zinc beryllium selenide (ZnBe3Se4) in P-4m2 | r2SCAN+rVV10 | calculated least direct gap: 2.97 eV
Ag3B5O9 in P212121 | HSE06 | calculated least direct gap: 3.32 eV | density: 4.82 g/cm³ | energy above competing phases: -6 meV/atom
iron fluoride (FeF4) in I4_1md, (110) surface plane | r2SCAN | surface energy: 0.24 J/m²
lanthanum palladium oxide (LaPd2O3) in Pmmn | r2SCAN | formation energy: -1.65 eV per atom
MoW2Se4S2 (0001) in R3m | r2SCAN+rVV10 | ionization energy: 5.30 eV
SnGe3Si4 in I-42m | HSE06 | calculated band gap: 1.06 eV
BeSi2B2 in I-42d | r2SCAN | formation energy: 0.00 eV per atom
RbTlAl2O4 in Pmn21 | HSE06 | calculated band gap: 5.12 eV